DFT results

- D019 WCo3, -2.4% biaxial strain parallel to (0001): HSEsol magnetic moment 0.62 μB/atom
- orthorhombic Pd6CoAl2 intermetallic (#69): r²SCAN+rVV10 magnetic moment 0.29 μB/atom
- Ca2RhZnO6 (C2/m): PBEsol+SOC magnetic moment 0.26 μB/atom
- TaNbVO6 (Cm), spins parallel: HSE06 magnetic moment 0.33 μB/atom
- H6VO3F3 (R3m), at 3 GPa: HSE06 magnetic moment 0.15 μB/atom
- B1 uranium antimonide: r2SCAN magnetic moment 1.44 μB/atom
- tetragonal Cs2RuCl5Br (#107), +1.5% axial strain in the [100] direction: AM05 magnetic moment 0.22 μB/atom
- cubic TiNi2 intermetallic (#227), constrained to the TiMo2 lattice: vdW-DF-C09 magnetic moment 0.19 μB/atom
- hexagonal Mn6BSi2 (#189), moments aligned ferromagnetically: rMS-RPBEl magnetic moment 1.82 μB/atom
- monoclinic NiAgF4 (nickel silver fluoride) (#12), constrained to the PdAgF4 lattice: HSE06 magnetic moment 0.17 μB/atom
- infinite-layer LaNiO2, P = 5 GPa: HSEsol magnetic moment 0.24 μB/atom
- PrAuO3 (R-3c): r2SCAN magnetic moment 0.40 μB/atom